First-principles data

When Al₂CS in R3̄m is calculated with DFT (r2SCAN), the high-frequency dielectric constant ε_∞ (r2SCAN) is 5.37.
We ran the study of a defect (r2SCAN, against HSE06's band edges) on interstitial nitrogen in La₂O₄ in C2/m and found that its mid-gap defect formation energy in the most favourable chemical-potential limit is 1.62 eV and its interstitial E_f at E_F = E_g/2 (elemental chemical potential) is 0.59 eV.
When a CdHf₃C₂(0001) slab in P6₃/mmc is calculated with DFT (r2SCAN), the specific surface energy is 1.58 J/m^2.
We ran HSE06 with spin-orbit coupling on Ti₈O₁₃ in R3̄ and found that its ΔE_g (smallest vertical gap minus band gap, HSE06 with SOC) is 0.10 eV and its E_g(HSE06) − E_g(HSE06+SOC) is 0.00 eV.
We ran r2SCAN+rVV10 on Bi₃Gd₄ in I4̄3d and found that its density ρ is 9.95 g/cm³, its energy relative to the most stable decomposition products is -21 meV/atom, its cohesive energy E_c is 4.56 eV atom⁻¹ and its electronic density of states at the Fermi level N(E_F) is 0.21 per eV per atom.
When the (0001) surface of LaZn2PN4 in P3121 is calculated with DFT (r2SCAN), the specific surface energy is 1.69 J/m^2.
We ran DFT (r2SCAN) on TcSb₂ in Pnnm and found that its formation energy per atom is -0.06 eV atom⁻¹.
We ran DFT (r2SCAN) on Ga₂PtLi in Fm3̄m and found that its net magnetic moment μ is 0.00 Bohr magnetons per atom.